{"compound": "Mo(110) with a terrace Cl coverage of 3.6 nm⁻²", "system": "etch step *MoOCl3 + *Cl → MoOCl4(g) (the Mo is an adatom, and takes Cl from the terrace), 1.12 nm² cell", "method": "rev-vdW-DF2//r2SCAN+rVV10", "remark": "not checked against measurements; its electronic state is in doubt", "ΔE_rxn including desorption of the products [eV]": 6.63, "reaction energy to the adsorbed product in its lowest form found [eV]": 0.60}
{"compound": "the gas-phase reaction GaH2Cl → GaH2 + Cl", "method": "r2SCAN-D4//PBE0-D3(BJ)", "remark": "not checked against measurements", "bond-breaking enthalpy at 298 K [kJ mol⁻¹]": 443.1}
{"compound": "H interstitial in amorphous In-Sn-Zn-O (In:Sn:Zn = 3:1:2)", "system": "charge -1, as a hydroxyl whose O is bonded to In at 2.17 Å, In at 2.22 Å, with the next O 1.53 Å from H", "method": "r2SCAN meta-GGA", "remark": "a learned potential made the glass; this method's wavenumbers just missed their lab check", "ν_O-H (harmonic) [1/cm]": 2784, "O–H bond distance [Å]": 1.012, "Bader atomic charge of H [e]": 0.63}
{"compound": "wurtzite Al0.67Sc0.33N with Y on 16.7% of the cation sites", "system": "stress-free, one quasi-random Al24Sc16Y8N48 cell, single domain", "method": "DFT-LDA", "remark": "the same calculation in r2SCAN+rVV10 missed its lab check", "piezoelectric charge coefficient (d33) [pm/V]": 63.7, "piezoelectric charge coefficient (d31) [pm/V]": -22.9, "piezoelectric charge coefficient (d15) [pm/V]": -2.4, "thin-film piezoelectric coefficient d33,f along c, substrate-clamped [pm/V]": 22.32}